DFT results

orthorhombic zinc germanium nitride by mBJ -> mean electron effective mass 0.25 m_e
Cu$_2$SrSnSe$_4$ (I$\bar{4}$2m) by r2SCAN -> mean electron effective mass 0.18 m_e
AgSbS$_{16}$F$_6$ (C2/c), at 2 GPa by HSE06+D3(BJ) (remark: doubtful) -> mean electron effective mass 1.46 m_e
GaAl$_6$NAs$_6$ (Cm) by r2SCAN -> mean electron effective mass 0.18 m_e
Rb$_2$GeClBr$_5$ (I4mm) by GLLB-SC -> mean electron effective mass 0.51 m_e
C9H11ClN2O (P-1), at 2 GPa by HSE06+D3 (remark: doubtful) -> mean electron effective mass 4.63 m_e
ordered In$_{0.125}$Ga$_{0.375}$Al$_{0.5}$N (P3m1), at 6 GPa by PBEsol -> mean electron effective mass 0.32 m_e
C$_{10}$H$_4$N$_2$S$_2$ (P$\bar{1}$), +0.5% biaxial strain in the (010) plane by HSE06+D3 (remark: doubtful) -> mean electron effective mass 2.33 m_e